Computed values

| compound | case | method | remark | isotropic ²⁷Al hyperfine coupling a [MHz] | axial ²⁷Al hyperfine coupling b (A∥ = a + 2b) [MHz] |
|---|---|---|---|---|---|
| theta-Al2O3 | H_{i}–V_{O} pair, charge 0, spin 1/2, on the O site with 3 Al at a mean 1.79 Å, about Cs symmetry, nucleus: Al with 6 O at 1.85 to 2.00 Å, 3.25 Å from the atom with the most spin, mean of 2 alike | r2SCAN on HSE06 geometries | this charge is never the stable one; the isotropic part lacks core polarization | 18.4 | 1.20 |
| AlN (aluminum nitride) | O_{N}–Ga_{Al} pair, charge 0, spin 1/2, about Cs symmetry, nucleus: Al with 4 N at 1.87 to 1.90 Å, 6.27 Å from the atom with the most spin, mean of 2 alike | HSE06 hybrid DFT | this charge is never the stable one; rough, as it's sensitive to the k-mesh; the isotropic part lacks core polarization | 7.76 | -0.12 |